{"compound": "inverse trirutile V2WO6(001) surface", "system": "17.2 Å thick", "method": "HSE06", "largest spin moment on one atom [μB]": 1.574}
{"compound": "RuNb3Ta", "space_group": "Cm", "method": "HSE06", "remark": "doubtful: it includes the strain energy of another functional's geometry", "energy of mixing from Nb4Ru and Ta4Ru in the R-3m structure [meV/atom]": 19.07}
{"compound": "Cu2Co(11-20) surface", "space_group": "P-6m2", "system": "6.2 Å thick", "method": "HSEsol", "net moment [μB/atom]": 0.65}
{"compound": "titanium arsenide", "space_group": "P213", "method": "r2SCAN", "volume [Å³/atom]": 16.0}
{"compound": "Fe6GaGe", "space_group": "P-6m2", "method": "r2SCAN", "density of states within about 0.4 eV of the Fermi level [states/eV per atom]": 0.541, "spin polarisation near the Fermi level [%]": -30.14, "largest spin moment on one atom [μB]": 2.478}
{"compound": "Pd2USi2", "space_group": "Fmmm", "observed": "Pd2USi2 (ThCr2Si2 type, I4/mmm): ordered moment 2 μB (for U)", "method": "HSEsol", "density of states within about 0.4 eV of the Fermi level [states/eV per atom]": 0.434, "largest spin moment on one atom [μB]": 1.969}
{"compound": "Pt2Co7TaTi2", "space_group": "P2/m", "method": "r2SCAN", "density of states within about 0.4 eV of the Fermi level [states/eV per atom]": 0.810}
{"compound": "GaPt6Y", "space_group": "P4/mmm", "system": "substitutional Zn impurity at the Ga site, on 1 of 4 sublattice sites", "method": "HISS", "density of states within about 0.4 eV of the Fermi level [states/eV per atom]": 0.482}